Q: What does HSE06 give for NaNb3O8 (sodium triniobate) in Pmmn?
A: The computed band gap is 4.14 eV.

Task: estimate the HSE06 result for Cu2SnSeS2 in Cc.
Answer: computed band gap 0.74 eV

Task: estimate the HSE06 result for CaC2 (calcium acetylide) in I4/mmm.
Answer: computed band gap 2.53 eV

Q: What does G0W0 with spin-orbit coupling give for Cd3Te2Se in Cmc21?
A: The computed band gap is 1.58 eV.

Task: estimate the HSE06 result for In2Ti2O7 in C2/m.
Answer: computed band gap 4.86 eV

Task: estimate the HSE06 result for Na3LiTeO5 in P-1.
Answer: computed band gap 4.34 eV

Q: What does HSE06 give for BaEr2Te4 in Pnma (remark: 4f levels left out)?
A: The computed band gap is 1.34 eV.

Q: What does an optimally tuned hybrid with spin-orbit coupling give for Ag3TaTe4 in P-43m?
A: The computed band gap is 2.13 eV.

Task: estimate the HSE06 with spin-orbit coupling result for laitakarite (Bi4Se3) in R-3m.
Answer: computed band gap 0.00 eV

Q: What does HSE06 give for stannite Cu2CdSiTe4 in I-42m?
A: The computed band gap is 1.28 eV.

Q: What does r2SCANh give for La11In8Ga12VO48 in C2?
A: The computed band gap is 3.09 eV.

Q: What does HSE06 give for Y2Ge2O7 (yttrium pyrogermanate) in C2/m?
A: The computed band gap is 5.90 eV.

Q: What does HSE06 give for Ca3Al3N5 in P-1?
A: The computed band gap is 3.86 eV.

Q: What does HSE06 with spin-orbit coupling give for TaTe2Cl6 in P-1?
A: The computed band gap is 1.33 eV.

Q: What does r2SCAN give for ScPtCu2 in P4/mmm?
A: The computed band gap is 0.00 eV.

Task: estimate the r2SCAN result for Fe2Pt in I41/amd.
Answer: computed band gap 0.00 eV

Task: estimate the HSE06 result for Ca2NCl (calcium nitride chloride) in R-3m.
Answer: computed band gap 3.56 eV

Q: What does HSE06 give for MnSc2O4 in Fd-3m?
A: The computed band gap is 4.39 eV.

Task: estimate the HSE06 result for BaNdGaO4 in P212121 (remark: 4f levels left out).
Answer: computed band gap 5.52 eV

Q: What does r2SCAN give for Sc2PdGa8 in P4/mmm?
A: The computed band gap is 0.00 eV.

Task: estimate the HSE06 result for Sr3Al2O6 (tristrontium aluminate) in R-3m.
Answer: computed band gap 4.92 eV
In experiments on Sr3Al2O6 (Pa-3), the band gap is 6.3 eV.

Task: estimate the r2SCANh result for Cd8ZnBe7O16 in I-4.
Answer: computed band gap 2.49 eV

Q: What does r2SCAN give for Sr2Mg16Ga in R3m?
A: The computed band gap is 0.00 eV.

Task: estimate the HSEsol result for MgBe7Sn8Sb16 in I-4.
Answer: computed band gap 0.59 eV

Q: What does HSE06 give for CuTi15S32 in Cm?
A: The computed band gap is 0.45 eV.

Task: estimate the r2SCAN+rVV10 result for Ag2MgSiSe4 in I-42m.
Answer: computed band gap 1.24 eV

Task: estimate the r2SCAN result for MgAl2SiN4 in I-42m.
Answer: computed band gap 3.81 eV

Task: estimate the HSE06 result for BaSrTi2O6 (BST50) in I4mm.
Answer: computed band gap 3.34 eV
In the lab, Ba0.5Sr0.5TiO3 (alloy, Pm-3m) shows an optical gap of 3.05 eV (film, spin-coated at 5500 rpm on Si(100), annealed 850 C, reflectance Tauc plot).

Task: estimate the G0W0 with spin-orbit coupling result for wurtz-stannite Li2CdGeS4.
Answer: computed band gap 4.07 eV
In experiments on Li2CdGeS4 (Pmn21), the band gap is 3.1 eV.

Q: What does G0W0 with spin-orbit coupling give for γ-tungsten(VI) oxide?
A: The computed band gap is 3.05 eV.
Experimentally, WO3 (P21/c) has a band gap of 2.6 eV (n-type).

Task: estimate the HSE06 result for Y2O2Se (yttrium oxyselenide) in P-3m1.
Answer: computed band gap 3.18 eV

Q: What does DD-r2SCANH with spin-orbit coupling give for MgCdSe2 in P-4m2?
A: The computed band gap is 3.01 eV.